Simulation summary

Within MACE-MPA-0 (machine-learned potential), a neutral Sb vacancy (site 2 of 3) in SrHfCu2Sb4 (space group P4mm) (32-atom cell, from the pure elements) is found to have a formation enthalpy of 0.73 eV.